Calculated properties

α-cristobalite SiO$_2$(101) with 4.9 Q³ silanols/nm², N atom (in C7H12HfN; bonded to 2 C and Hf; accepting an H bond from O) of the adsorbed product of the step O-Hf(C5H5)(NMe2)2* + H2 → O-HfH(C5H5)(NMe2)* + HNMe2 (earlier: HfCp(NMe2)3 binds at O-H and loses NMe2 as HNMe2), areal coverage of 0.61 per square nanometer by r2SCAN ΔSCF on r2SCAN+rVV10 geometries (remark: not checked against measurements; the product may have lower forms) → core-level N 1s binding-energy shift (relative to N bonded to 2 C and Hf in gaseous HfCp(NMe2)3, a mean over 3 such atoms) 0.86 eV, initial-state part of the N 1s shift (relative to N bonded to 2 C and Hf in gaseous HfCp(NMe2)3, a mean over 3 such atoms) 1.35 eV, final-state (screening) part of the N 1s shift (relative to N bonded to 2 C and Hf in gaseous HfCp(NMe2)3, a mean over 3 such atoms) -0.49 eV
free-standing HfO$_2$ slab (parent phase: tetragonal P42/nmc, orientation: (001), cation layers: 8), orientation given for a 3.6 × 3.6 × 5.2 Å bulk cell, top and bottom each with 2 × (O exchanged for 2 F) per 25 Å² by r2SCAN+rVV10 (remark: not checked against measurements; it may have no barrier to the lower form; only metastable) → mean bond length of O bound to 2 cations (at the surface) 1.93 Å, mean Bader charge of O bound to 2 cations (at the surface) -1.16 e
A-lanthanum oxide, Al-Y pair (Al$_{La}$–Y$_{La}$), charge +1, spin 1/2, about C1 symmetry, nucleus: Al with 4 O at 1.80 to 1.81 Å, part of the defect, 3.58 Å from the atom with the most spin by HSE06 (remark: a lower, rearranged state exists; the isotropic part lacks core polarization) → isotropic ²⁷Al hyperfine coupling a -0.51 MHz, axial ²⁷Al hyperfine coupling b (A∥ = a + 2b) 0.38 MHz
rutile TiO$_2$ supercell (16 formula units) with 1 Mg and 1 W substituting for Ti atoms, lowest-energy arrangement found, fully relaxed cell, space group Fmm2, axes of the ideal rutile cell with a ≤ b by r2SCAN+rVV10 (remark: not checked against measurements; functionals disagree on how polar it is; the cell is polar, so this may be a frozen ferroelectric's response; undoped rutile TiO2 comes out much too soft; includes local shifts around the defects) → ionic polarization from formal charges 1.0 μC/cm²
NiAl (Pm-3m), Fe on Ni's site at the antiphase boundary on (112), with a shift of 1/2[11-1] by RPBE on r2SCAN geometries (remark: not checked against measurements) → segregation energy (on the site nearest the fault plane, negative if bound) 0.063 eV
zinc-blende ZnS(110), with one H2S for each top Zn, a third of them split into SH and H, surface Zn atom (bonded to 3 S, and to Cl of the adsorbate; 2.1 Å below the adsorbate-free surface's top heavy atom) beside reacted HfCl4 (turned into Cl4H2HfS (with H2S from the slab, on S and Zn)), coverage 0.82 per nm² by HSE06 ΔSCF on r2SCAN+rVV10 geometries (remark: its lab check passed, but had no case like this; the surface is metastable, as it has a lower form; other products may be lower) → core-level Zn 2p3/2 binding-energy shift (relative to the substrate's own line) 0.05 eV
Ge on Si's site near the interface of SiO2 on Si0.75Ge0.25(001) strained to Si, interface 2, depth 1.8 Å into a-SiO$_2$, 4 oxygen neighbors by HSE06 (remark: one site in one model; shallow levels aren't counted) → stable charge across the gap of Si0.75Ge0.25 0.00 e
Ba,W co-doped antipolar orthorhombic Pbca HfO$_2$ with 3.12% Ba and 3.12% W on the cation sites, 0 GPa, Hf$_{30}$BaWO$_{64}$ quasirandom supercell, single configuration by HSE06 on r2SCAN+rVV10 geometries (remark: not checked against measurements) → computed band gap (counting any defect levels) 3.43 eV
ruthenium (10$\bar{1}$0) surface, bare before adsorption, with 1.1 × 10¹⁴ Cl atoms/cm² adsorbed, reaction 1/2 Cl2(g) → Cl(surface), 0.92 nm² surface cell by rev-vdW-DF2//r2SCAN+rVV10 (remark: r2SCAN+rVV10 missed its lab check; its electronic state is in doubt; r2SCAN+rVV10's magnetism here may be an artefact) → mean reaction energy (from zero up to this coverage) -2.62 eV
near-interface O vacancy with 2 N substituted for 2 O beside it, for amorphous HfO$_2$ on amorphous SiO$_2$, 0.3 Å from interface 1 on the amorphous HfO$_2$ side by HSE06 (remark: one site in one model; a metastable level; involves a charge at which two N have bonded as N2 or its anion; a nearby site is lower; a lower state of another sort isn't counted; includes a wider rearrangement of the stack; its depth differs with its charge; this method missed its lab check) → transition level above valence band of amorphous HfO2 (+3/+2) 1.39 eV
pristine (111) facet of Pt, ordered monolayer of the phosphonic acid C12H27O3P (R-PO(OH)2 → RPO3H* + ½ H2, R = dodecyl), 4.28 molecules/nm², 2 per cell by BEEF-vdW on rev-vdW-DF2 geometries (remark: not checked against measurements) → reaction energy per molecule (from the uncoated surface and the gas, negative if favourable) -0.93 eV, work function of the uncoated surface 5.92 eV
gas-phase ligand exchange WH2Cp2 + Al(N(CH3)2)3 → WH(N(CH3)2)Cp2 + AlH(N(CH3)2)2 by r2SCAN-D4//ωB97X-D3(BJ) (remark: not checked against measurements; the saddle lies below the separated products) → activation enthalpy at 298 K (from separated reactants, singlet path) 98.8 kJ/mol
amorphous oxide of In and Zn in the atomic ratio 5:1, In atom (bonded to 5 O; 2.58 Å from the defect) at interstitial H (charge +1; as a hydroxyl; nearest metals In at 2.6 Å, In at 2.7 Å, In at 2.8 Å, In at 2.9 Å and In at 3.1 Å) by LAK on r2SCAN geometries (remark: such values missed their lab check, which had only other elements; a learned potential made the glass) → quadrupole coupling C_Q of ¹¹⁵In -199 MHz
O vacancy in the interfacial region between an amorphous Al$_2$O$_3$ film and the SnO(001) substrate, interface 2, depth 0.8 Å into a-Al$_2$O$_3$, 2 aluminum neighbors by HSE06+D3(BJ) (remark: one site in one model) → net spin moment (charge state 0) 0.00 μB, shortest distance across the vacancy, Al-Al (charge state 0) 2.73 Å
reaction MoCp2Cl2* → Mo(cyclo[CCHCHCHCH])CpCl2* + H* on Mo(110) precovered with 1.7 (Cp) per nm², surface cell area 1.75 nm² by rev-vdW-DF2 (remark: this method missed its lab check on clean surfaces' barriers; the barrier may be too low, as DFT didn't follow the whole path) → energy of the transition state less that on the clean surface, both relative to the gas 0.16 eV
Pt monomer on Nb(110) by transition-state theory on PBEsol with r2SCAN+rVV10's prefactor (remark: the same calculation in r2SCAN+rVV10 missed its lab check on barriers) → rate per path of hopping in the easiest direction (25 °C) 200 s⁻¹, rate per path of hopping in the easiest direction (100 °C) 18000 s⁻¹, rate per path of hopping in the easiest direction (250 °C) 3e+06 s⁻¹, rate per path of hopping in the easiest direction (400 °C) 5.2e+07 s⁻¹
gaseous ZrCl2Br, name: bromodichlorozirconium by G0W0@ωB97X-D3(BJ)//ωB97X-D3(BJ) (remark: not checked against measurements) → binding energy of occupied level 1 (counted from the highest, with levels of like energy grouped) 8.1 eV, binding energy of occupied level 2 (counted from the highest, with levels of like energy grouped) 11.4 eV, binding energy of occupied level 3 (counted from the highest, with levels of like energy grouped) 12.1 eV, binding energy of occupied level 4 (counted from the highest, with levels of like energy grouped) 12.3 eV, binding energy of occupied level 5 (counted from the highest, with levels of like energy grouped) 12.6 eV, binding energy of occupied level 6 (counted from the highest, with levels of like energy grouped) 12.9 eV
surface-fluorinated wurtzite ZnO(10$\bar{1}$0), θ(F) = 11.9 nm⁻², ligand transfer F* + SiH2Cl2 → Cl* + SiH2FCl, which hands Cl to a top Zn atom (originally bonded to 4 F and 1 O), 1.34 nm² surface cell by transition-state theory on rev-vdW-DF2//r2SCAN+rVV10 (remark: r2SCAN+rVV10 missed its lab check on barriers; the surface is metastable, as it has a lower form) → log10 of the rate of crossing the barrier in s⁻¹ (from the gas at 1 Torr, per free site, 150 °C) -1.2, log10 of the rate of crossing the barrier in s⁻¹ (from the gas at 1 Torr, per free site, 250 °C) -0.8, log10 of the rate of crossing the barrier in s⁻¹ (from the gas at 1 Torr, per free site, 350 °C) -0.5, log10 of the rate constant of crossing the barrier in s⁻¹ (from the adsorbed state, 150 °C) 5.7, log10 of the rate constant of crossing the barrier in s⁻¹ (from the adsorbed state, 250 °C) 6.8, log10 of the rate constant of crossing the barrier in s⁻¹ (from the adsorbed state, 350 °C) 7.6
TiN(100) (clean surface), N atom (in C2H6N; bonded to 2 C, and to Ti of the surface) of the adsorbed product of the step ZrCp(NMe2)3 → Zr(C5H5)(NMe2)2* + NMe2*, areal coverage of 0.86 per square nanometer by r2SCAN ΔSCF on r2SCAN+rVV10 geometries (remark: its lab check passed, but had no case like this; the program warned about the relaxation's electronic state; the product may have lower forms) → initial-state part of the N 1s shift (relative to the substrate's own line) -0.31 eV
MgZnO$_2$:Nb (space group Pmc2₁) with Nb substituting 6.25% of Mg, [Nb_Mg] = 1.3×10²¹ cm⁻³, ordered alloy, neutral dopants in a periodic supercell, undoped r2SCAN lattice parameters, without SOC by HSE06 on r2SCAN geometries (remark: not checked against measurements; one dopant per cell can't show mixed charge states) → number of free electrons per dopant 1
C on O's site with added H near the interface of amorphous Al2O3 on amorphous InGaZnO4, 3.5 Å into the amorphous InGaZnO4 from interface 2 by HISS (remark: one site in one model; shallow levels aren't counted; the passivant doesn't stay bonded at the defect; includes a wider rearrangement of the stack) → stable charge with the Fermi level at the VBM of amorphous InGaZnO4 7 e, stable charge with the Fermi level at the CBM of amorphous InGaZnO4 1 e
amorphous indium gallium zinc oxide with an atomic ratio of In:Ga:Zn = 1:1:4, Zn atom (with a share of the trapped electrons; neighbours O at 1.95, 2.00 and 2.09 Å; nearest metal Zn at 2.59 Å; 4.69 Å from the defect) at interstitial H (charge -1; as a hydroxyl; nearest metals Zn at 2.3 Å, Zn at 2.5 Å, Zn at 2.5 Å, Zn at 2.6 Å and Ga at 2.9 Å) by r2SCAN ΔSCF (remark: not checked against measurements; a learned potential made the glass; it may ionize in a larger cell; metals trap two of the electrons, and in HSE06 such forms are almost never as stable as charge +1; includes a lasting rearrangement of the glass; without the cell's charged background, about 0.2 eV higher per unit of positive charge) → core-level Zn 2p binding-energy shift (relative to its element's mean in the defect-free film) -0.21 eV
non-crystalline Al$_2$O$_3$ carrying 7.2 OH per nm² of surface, Ru atom (in a molecule with no bond to the surface; bonded to 10 C) of intact adsorbed (2,4-dimethylpentadienyl)(ethylcyclopentadienyl)ruthenium, areal coverage of 0.90 per square nanometer by PBEsol ΔSCF on r2SCAN+rVV10 geometries (remark: its lab check passed, but had no case like this; one small patch, and a learned potential made the glass; the surface is metastable, as it has a lower form; its calibration, in a metal, may not carry over; less sure for a transition metal in a compound) → core-level Ru 3d5/2 binding energy (from the vacuum level of the adsorbate-free surface, calibrated to one measured line) 285.27 eV
clean silicon (001) 2×1 surface with SB steps of the rebonded type, reaction SnH4(g) → SnH3* + H* (dissociative adsorption) at the two atoms of the upper terrace's last dimer (bare Si and bare Si), 4.73 nm² surface cell by RPBE//r2SCAN+rVV10 (remark: not checked against measurements; a structure isn't fully relaxed; the steps were kept buckled, though a level form with spins is lower in some methods; the surface has already gained unpaired spins) → adsorption energy before reaction (negative if bound) -0.06 eV
Pt(111)/amorphous HfO$_2$/Pt(111) stack, Pt atom (bonded to 1 N at 1.96 Å, 7 Pt at 2.71 to 2.83 Å and 1 Hf at 3.50 Å; bonded to the added N; in the electrode's outer plane) at interstitial N (0.9 Å outside the electrode's outer plane) in a stack by PBEsol ΔSCF on r2SCAN geometries (remark: atoms' shifts narrowly missed their lab check; one small model of the interface; the stack has a lower, rebuilt form) → core-level Pt 4f binding-energy shift (relative to the same atom without the defect) 0.67 eV, initial-state part of the Pt 4f shift (relative to the same atom without the defect) 0.51 eV, final-state (screening) part of the Pt 4f shift (relative to the same atom without the defect) 0.16 eV
pristine (110) facet of Cu, ordered monolayer of the amine C8H19N (R-NH2 → RNH2*, R = octyl), 3.72 molecules/nm², 1 per cell by r2SCAN+rVV10 on rev-vdW-DF2 geometries (remark: not checked against measurements) → work function of the uncoated surface 4.55 eV
O in-diffusion at Al/Rh-terminated RhAl(110), O areal density 1.3 nm⁻², from the energetically preferred site in the top 2.15 Å to that 2.15–4.3 Å below the surface by BEEF-vdW + harmonic transition-state theory on rescaled rev-vdW-DF2 geometries and vibrations (remark: not checked against measurements) → log10 of the rate constant in s⁻¹ (200 °C) 8.6, log10 of the rate constant in s⁻¹ (300 °C) 9.3, log10 of the rate constant in s⁻¹ (400 °C) 9.8
gaseous Nb(NtBu)(OH)3, name: (tert-butylimido)trihydroxoniobium by binary-encounter-Bethe (BEB) theory on G0W0 levels//ωB97X-D3(BJ) (remark: not checked against measurements) → total electron-impact ionization cross section at 70 eV 24.6 Å², total electron-impact ionization cross section at 100 eV 24.4 Å², total electron-impact ionization cross section at 200 eV 19.8 Å², total electron-impact ionization cross section at 500 eV 11.9 Å², total electron-impact ionization cross section at 1000 eV 7.27 Å²
clean Si(001)-(2×1) surface, ε$_{xx}$ = ε$_{yy}$ = −3.0%, reaction S (adatom) + Si (top layer) → S (top layer) + Si (adatom) (incorporation of an adatom), 2.22 nm² surface cell by RPBE//r2SCAN+rVV10 (remark: not checked against measurements) → incorporation energy (negative if favourable) 0.22 eV
an extra Pt atom in organosilicate glass (SiCOH) with CH2 as a quarter of its bridges, charge +2, Fermi level at mid-gap, mean over cells' lowest sites by PBEsol on r2SCAN geometries (remark: not checked against measurements; the glass is a bond-switching model) → solution energy (against bulk Pt) 6.68 eV, solution energy (against a free Pt atom) 0.27 eV
adsorbed HCOOH splitting into adsorbed HCO and OH on Rh(111) predosed with 1.3 (Cp) per nm², surface cell area 1.57 nm² by RPBE//rev-vdW-DF2 (remark: the clean surface's cell may differ in width) → energy of the transition state less that on the clean surface, both relative to the gas -0.04 eV
amorphous HfO2 on monolayer WSe2, Hf atom (bonded to 6 O at 1.97 to 2.25 Å and 1 F at 2.13 Å; bonded to the added F; 2.3 Å into the amorphous HfO2 from the interface) at an O dangling bond (backed by two Hf) with F in place of the O (charge 0; 1.4 Å into the amorphous HfO2 from the interface) in a stack by HSE06 ΔSCF on HSE06+D3(BJ) geometries (remark: atoms' shifts narrowly missed their lab check; one small model of the interface; the frozen core made Hf's shifts 21% too large in test molecules) → core-level Hf 4f binding-energy shift (relative to the mean line inside the amorphous HfO2 without the defect) 0.22 eV